DFT results

a-In-Ga-O (cation ratio In:Ga = 1:5), Ga atom (neighbours O at 1.82, 1.84, 1.85 and 1.87 Å; nearest metal In at 3.11 Å; 2.11 Å from the defect) at an O vacancy (charge +2; the missing O was bonded to 4 Ga; nearest metals Ga at 2.1 Å, Ga at 2.3 Å, Ga at 2.4 Å, Ga at 2.7 Å and Ga at 3.1 Å) by HSE06 on r²SCAN geometries (remark: such values missed their lab check; a learned potential made the glass; includes a lasting rearrangement of the glass) -> quadrupole coupling C_Q of ⁷¹Ga 22.1 MHz, field-gradient asymmetry η 0.71
amorphous In-Ga-Zn-O (In:Ga:Zn = 1:4:1), Ga atom (bonded to 5 O at 1.81 to 2.04 Å), defect-free quenched configuration #8 by r²SCAN with semicore states (remark: such values missed their lab check; a learned potential made the glass) -> quadrupole coupling C_Q of ⁷¹Ga 24.1 MHz
a-Ga-Zn-O (cation ratio Ga:Zn = 2:1), Ga atom (bonded to 4 O; 3.36 Å from the defect) at an O vacancy holding two H (charge 0; as two H on metals; the missing O was bonded to 2 Ga and 1 Zn; nearest metals Ga at 2.0 Å, Zn at 2.0 Å, Ga at 2.3 Å, Ga at 3.2 Å and Ga at 3.2 Å) by r2SCAN (remark: such values missed their lab check; a learned potential made the glass) -> quadrupole coupling C_Q of ⁷¹Ga -19.6 MHz, field-gradient asymmetry η 0.33
a-Ga-Zn-O (cation ratio Ga:Zn = 1:1), Ga atom (bonded to 3 O and 1 H; to 4 O without the defect; 1.71 Å from the defect) at an O vacancy holding two H (charge +2; as one H on metal and a hydroxyl; the missing O was bonded to 2 Ga and 1 Zn; nearest metals Ga at 1.7 Å, Ga at 1.9 Å, Zn at 2.3 Å, Zn at 2.7 Å and Ga at 3.4 Å) by r2SCAN (remark: such values missed their lab check; a learned potential made the glass) -> quadrupole coupling C_Q of ⁷¹Ga 32.5 MHz, field-gradient asymmetry η 0.66
a-Ga-Zn-O (cation ratio Ga:Zn = 5:1), Ga atom (bonded to 4 O; 2.88 Å from the defect) at an O vacancy holding one H (charge +1; as H on metal; the missing O was bonded to 2 Ga and 1 Zn; nearest metals Ga at 1.8 Å, Ga at 2.2 Å, Zn at 2.4 Å, Ga at 2.9 Å and Ga at 3.1 Å) by r2SCAN (remark: such values missed their lab check; a learned potential made the glass) -> quadrupole coupling C_Q of ⁷¹Ga 17.2 MHz, field-gradient asymmetry η 0.25
amorphous In-Ga oxide (In:Ga = 1:2), Ga atom (with a share of the trapped electrons; neighbours O at 1.84, 1.90 and 1.93 Å; nearest metal Ga at 2.62 Å; 1.62 Å from the defect) at an O vacancy with one H 2.3 Å away (charge -1; as H on metal; the missing O was bonded to 1 In and 3 Ga; the metals nearest to the vacant site are Ga at 1.6 Å, Ga at 1.7 Å, Ga at 2.3 Å, In at 2.7 Å and Ga at 3.3 Å) by HSE06 on r²SCAN geometries (remark: such values missed their lab check; a learned potential made the glass; metals trap two of the electrons, and in HSE06 such forms are almost never as stable as charge +1) -> quadrupole coupling C_Q of ⁷¹Ga -13.1 MHz, field-gradient asymmetry η 0.81
amorphous In-Ga-Zn-O (In:Ga:Zn = 1:3:2), Ga atom (with a share of the trapped electrons; neighbours O at 1.81, 1.93 and 1.99 Å; nearest metal Ga at 2.66 Å; 1.48 Å from the defect) at an O vacancy (charge 0; the missing O was bonded to 2 Ga and 1 Zn; nearest metals Ga at 1.5 Å, Ga at 1.5 Å, Zn at 2.0 Å, Ga at 2.9 Å and Zn at 3.5 Å) by r2SCAN (remark: such values missed their lab check; a learned potential made the glass) -> quadrupole coupling C_Q of ⁷¹Ga -24.0 MHz, field-gradient asymmetry η 0.65
a-Ga-Zn-O (cation ratio Ga:Zn = 1:2), Ga atom (neighbours O at 1.86, 1.89, 2.07 and 2.10 Å; H at 1.67 Å; nearest metal Zn at 2.83 Å; 1.67 Å from the defect) at an O vacancy holding one H (charge +1; as H on metal; the missing O was bonded to 1 Ga and 3 Zn; nearest metals Ga at 1.9 Å, Zn at 2.0 Å, Zn at 2.5 Å, Zn at 2.6 Å and Zn at 3.5 Å) by HSE06 on r²SCAN geometries (remark: such values missed their lab check; a learned potential made the glass) -> quadrupole coupling C_Q of ⁷¹Ga 13.4 MHz, field-gradient asymmetry η 0.79
a-In-Ga-O (cation ratio In:Ga = 3:1), Ga atom (bonded to 5 O; to 6 O without the defect; 2.21 Å from the defect) at an O vacancy holding two H (charge +2; as one H on metal and a hydroxyl; the missing O was bonded to 3 In and 1 Ga; nearest metals In at 2.1 Å, Ga at 2.2 Å, In at 2.2 Å, In at 2.5 Å and In at 3.4 Å) by HSE06 on r²SCAN geometries (remark: such values missed their lab check; a learned potential made the glass) -> quadrupole coupling C_Q of ⁷¹Ga -15.5 MHz
amorphous In-Ga-Zn-O (In:Ga:Zn = 1:3:6), Ga atom (bonded to 4 O; 3.87 Å from the defect) at interstitial H (charge -1; as H on metal; nearest metals Zn at 1.7 Å, Ga at 1.7 Å, Zn at 2.5 Å, Zn at 2.9 Å and Zn at 3.1 Å) by LAK on r²SCAN geometries (remark: such values missed their lab check; a learned potential made the glass; usually not the lowest form at this charge) -> quadrupole coupling C_Q of ⁷¹Ga -18.0 MHz
amorphous In-Ga-Zn-O (In:Ga:Zn = 2:3:1), Ga atom (bonded to 4 O at 1.81 to 1.86 Å), defect-free quenched configuration #5 by LAK on r²SCAN geometries (remark: such values missed their lab check; a learned potential made the glass) -> quadrupole coupling C_Q of ⁷¹Ga 13.6 MHz
amorphous In-Ga-Zn-O (In:Ga:Zn = 1:2:1), Ga atom (bonded to 5 O; 3.85 Å from the defect) at an O vacancy holding one H (charge +1; as H on metal; the missing O was bonded to 1 In and 2 Ga; nearest metals Ga at 1.8 Å, Ga at 2.2 Å, In at 3.3 Å, In at 3.4 Å and Ga at 3.5 Å) by LAK on r²SCAN geometries (remark: such values missed their lab check; a learned potential made the glass; the sign means little, as η is near 1) -> quadrupole coupling C_Q of ⁷¹Ga 22.1 MHz
amorphous In-Ga-Zn-O (In:Ga:Zn = 3:2:1), Ga atom (neighbours O at 1.85, 1.88 and 1.89 Å; H at 1.64 Å; nearest metal Zn at 3.03 Å; 1.64 Å from the defect) at an O vacancy holding one H (charge +1; as H on metal; the missing O was bonded to 1 Ga and 3 Zn; nearest metals Ga at 1.8 Å, Zn at 2.1 Å, Zn at 2.4 Å, Zn at 2.5 Å and In at 3.2 Å) by LAK on r²SCAN geometries (remark: such values missed their lab check; a learned potential made the glass) -> quadrupole coupling C_Q of ⁷¹Ga -15.8 MHz, field-gradient asymmetry η 0.39
a-In-Ga-O (cation ratio In:Ga = 2:1), Ga atom (bonded to 4 O; to 5 O without the defect; 2.11 Å from the defect) at an O vacancy holding two H (charge +2; as one H on metal and a hydroxyl; the missing O was bonded to 1 In and 2 Ga; nearest metals Ga at 2.0 Å, Ga at 2.1 Å, In at 2.4 Å, In at 3.0 Å and Ga at 3.7 Å) by r2SCAN (remark: such values missed their lab check; a learned potential made the glass) -> quadrupole coupling C_Q of ⁷¹Ga 19.2 MHz, field-gradient asymmetry η 0.35
amorphous InGaZnO4 of low density (5.53 g/cm³), Ga atom (bonded to 4 O; to 5 O without the defect; 2.07 Å from the defect) at an O vacancy with one H 4.3 Å away (charge +1; as H on metal; the missing O was bonded to 3 Ga and 1 Zn; the metals nearest to the vacant site are Ga at 2.1 Å, Zn at 2.2 Å, Ga at 2.4 Å, Ga at 2.5 Å and Ga at 3.1 Å) by LAK on r²SCAN geometries (remark: such values missed their lab check; a learned potential made the glass; the structure isn't a minimum in HSE06) -> quadrupole coupling C_Q of ⁷¹Ga -11.6 MHz
a-In-Ga-O (cation ratio In:Ga = 1:1), Ga atom (bonded to 4 O; to 5 O without the defect; 2.52 Å from the defect) at an O vacancy (charge 0; the missing O was bonded to 1 In and 2 Ga; nearest metals In at 1.5 Å, Ga at 1.8 Å, Ga at 2.5 Å, Ga at 3.0 Å and Ga at 3.6 Å) by LAK on r²SCAN geometries (remark: such values missed their lab check; a learned potential made the glass) -> quadrupole coupling C_Q of ⁷¹Ga -30.9 MHz
a-Ga2O3, Ga atom (bonded to 4 O; 3.58 Å from the defect) at an O vacancy (charge +2; the missing O was bonded to 2 Ga; nearest metals Ga at 2.5 Å, Ga at 2.9 Å, Ga at 3.2 Å, Ga at 3.4 Å and Ga at 3.6 Å) by LAK on r²SCAN geometries (remark: such values missed their lab check; a learned potential made the glass; includes a lasting rearrangement of the glass) -> quadrupole coupling C_Q of ⁷¹Ga -16.8 MHz